First-principles data

compound  symmetry  system  method  remark  result
4H-CSi  -  Cd_{Si}, 4H phase, 1×10²⁰ defects/cm³ on Si h sites, +1 charge state, spin moment 3 μB each, excluding scattering by free carriers, isotropic average  r²SCAN + T-matrix and Boltzmann transport  this method missed its lab check on dopants that give free carriers; the defect's scattering is probably a little low; leaves out scattering by the defect's spin or reorientation  lattice thermal conductivity at 300 K (free paths limited by boundaries to 20 nm) 24.9 W/(m K); lattice thermal conductivity at 300 K (free paths limited by boundaries to 100 nm) 52.7 W/(m K); lattice thermal conductivity at 300 K (free paths limited by boundaries to 1000 nm) 84.8 W/(m K)
interstitial C defect in the near-interface region of an Al₂O₃/4H-SiC(0001) stack  -  5.4 Å from interface 2 into the 4H-SiC, C-face (0001̄) 4H-SiC in contact with Al₂O₃, 1×C + 2×Si bonds for Q = +2, 4×Si bonds for Q = -2  HSE  one site in one model  net spin moment (charge state +1) 1 μB; length of the C atom's shortest bond, to C (charge state +1) 1.304 Å; intrinsic atomic orbital (IAO) charge of the C atom (charge state +1) -0.54 e; largest Hirshfeld spin of one atom, on C (charge state +1) 0.45 μB
InGaZnO₄ (amorphous, low density, 5.24 g/cm³)  -  O atom (neighbours Ga at 1.91 Å (which has 4 O), Zn at 2.08 Å (5 O), In at 2.16 Å (6 O), In at 2.16 Å (5 O)), quenched structure 6, no defects, broadening of 1 eV, energy axis shifted so the ZnO peak matches experiment  r²SCAN with half a core hole  not checked against measurements; a learned potential made the glass  peak cross-section of the O K-edge absorption (1st of 4 peaks) 0.85 Mb; peak cross-section of the O K-edge absorption (2nd of 4 peaks) 0.99 Mb; peak cross-section of the O K-edge absorption (3rd of 4 peaks) 0.90 Mb; peak cross-section of the O K-edge absorption (4th of 4 peaks) 0.46 Mb
alpha-Al2O3  R-3c  C on O's site next to interstitial Cu, charge -1, atom: Al with 5 O at 1.84 to 2.30 Å and 1 C at 1.86 Å, 1.9 Å from the defect  HSE06 ΔSCF on r²SCAN geometries  such values missed their lab check, which had only other elements  core-level Al 2p binding-energy shift (relative to the perfect crystal) -1.68 eV
HfO₄Zr  No. 7  C_{O}, O site, 2 Hf + 2 Zr neighbours at a mean 2.19 Å, net moment 0 μB at charge +2 and 1 μB at charge +1, metastable form at charge +1  DD-r²SCAN  it has rearranged away from the named sites; one charge is never the lowest (negative U); such barriers missed their lab check, and real ones can be far lower  Marcus capture barrier (electron capture at charge +2) 0.05 eV
rearranged amorphous Si₃N₄ with NH₂ and NH, then modified by adding 0.9 HCl per nm²  -  recoil ejection of SiCl from the surface, outward normal recoil of the entire SiCl group, E = 31.97 eV (3 Si-N bonds to the substrate, Si depth 2.31 Å from the topmost atom), 1.16 nm² lateral cell, 0 K, 1 trajectory, ejected fragment = kicked atoms + ligands carried along − any that split off  r²SCAN molecular dynamics  a learned potential made the glass  rise of the departing fragment (at 5.5 fs) 0.53 Å; rise of the departing fragment (at 11.09 fs) 1.04 Å; rise of the departing fragment (at 16.8 fs) 1.51 Å; rise of the departing fragment (at 23.55 fs) 2.03 Å; rise of the departing fragment (at 30.45 fs) 2.54 Å; rise of the departing fragment (at 37.57 fs) 3.03 Å
vacancy-compensated Sc-doped zinc-blende ZnO (Sc on 12.5% and vacancies on 6.25% of cation sites)  -  relaxed lattice parameters and positions (zero stress), one Zn₃₉Sc₆O₄₈ SQS, no configurational averaging  LDA  not checked against measurements  energy relative to the wurtzite phase 25.6 meV per formula unit
short-circuited Ag(001)/PbZr₀.₅Ti₀.₅O₃(001)/Ag(001) capacitor with a tetragonal P4mm film  -  16 cation planes thick, ending in (Zr,Ti)O2 below and PbO above, ordered alloy, fcc Ag strained to fit the film, single domain, polarized toward the top interface  r²SCAN+rVV10  the same calculation in HSE06 missed its lab check; sensitive to the k-mesh  electron barrier (interface that the polarization points away from) 1.99 eV; electron barrier (interface that the polarization points toward) 1.24 eV; hole barrier (interface that the polarization points away from) 0.82 eV; hole barrier (interface that the polarization points toward) 1.57 eV
O_i at the a-SiO₂/a-InGaZnO₄ interface (model no. 2)  -  a-InGaZnO₄, distance to interface 2 = 4.0 Å, q = +1: bonds to 2 In + 1 Zn, q = -2: bonds to 2 In + 1 Zn  HSE  one site in one model; the defect moves or rebonds away from this site; this method missed its lab check  isotropic O-17 hyperfine coupling of the atom with the most spin (charge state +1) -54.9 MHz
clean Ni(111)  -  ordered monolayer of the thiol C6H6S (R-SH → RS* + ½ H2, R = phenyl), packing density 3.85 molecules/nm², 2 per supercell  r²SCAN+rVV10 on rev-vdW-DF2 geometries  not checked against measurements; a ring has leant over, and binds through its carbons  reaction energy per molecule (from the uncoated surface and the gas, negative if favourable) -2.22 eV
the reaction SiH3Cl* → SiH3* + Cl* on Si-terminated CoSi2(111) precovered with 3.4 (EtCp) per nm²  -  1.49 nm² cell  r²SCAN+rVV10//rev-vdW-DF2  the same calculation in rev-vdW-DF2 missed its lab check on clean surfaces' barriers; the layer has a lower arrangement that the search missed; no saddle, and the path may rise further  energy of the proposed path's top above the adsorbed reactant 2.22 eV; energy of the proposed path's top relative to the gas-phase reactant 1.87 eV
monoclinic HfO₂  -  Y_{Hf}–Liᵢ, charge -1, spin 1/2, about C1 symmetry, nucleus: O with 4 Hf at 2.11 to 2.25 Å, 2.14 Å from the atom with the most spin  DD-PBE0 on HSE06 geometries  this charge is never the stable one  isotropic ¹⁷O hyperfine coupling a -3.61 MHz; axial ¹⁷O hyperfine coupling b (A∥ = a + 2b) -6.98 MHz; quadrupole coupling eQVzz/h of ¹⁷O -0.67 MHz; net spin on the atom (in its Voronoi cell) 0.088 electrons
a-In–Ga–Zn–O with cation ratio In:Ga:Zn = 2:3:1  -  O atom (bonded to 1 In and 2 Ga at 1.81 to 2.12 Å), non-defective cell, melt-quench realization 4  r²SCAN  such values missed their lab check; a learned potential made the glass  quadrupole coupling C_Q of ¹⁷O 4.69 MHz; field-gradient asymmetry η 0.26
clean Pd(111)  -  C atom (in C3H9Si; bonded to 3 H and Si; one of 3 alike) of reacted SiHMe3 (split into C3H9Si (on Pd) and H (on Pd)), coverage 0.95 × 10¹⁴ cm⁻²  PBEsol ΔSCF on r²SCAN+rVV10 geometries  its lab check passed, but had no case like this; other products may be lower  core-level C 1s binding energy (from the Fermi level, calibrated to one measured line) 283.13 eV
hydroxylated wz-ZnO(0001) with 5.6 OH per nm² in bridging positions  -  band of the bend of OH bonded to three Zn (mixed with the bend of OH bonded to Mo and Zn; Mo-O stretch of OH bonded to Mo and Zn; the lower in wavenumber of 2 such; one mode per cell) at the reacting site after the step O-H* + MoO2Cl2 → O-MoO2Cl* + HCl, cell area 1.1 nm²  GGA-PBEsol  not checked against measurements; the slab has an unscreened polarization field; the product may have lower forms; rough, from few k-points  infrared intensity (per cell, summed over both in-plane directions) 30 km/mol
surface formed when 3.4 Br atoms per nm² are added to clean Si(100) with p(2×2) dimer buckling  -  recoil ejection of Br from the surface, topmost Br, bonded to 1 surface Si atom, initial velocity along the outward normal, 1.18 nm² supercell, T = 0 K  r²SCAN  this method missed its lab check on differences between elements' cohesive energies  frozen-atom removal energy (to take neutral Br far away with every atom frozen) 3.62 eV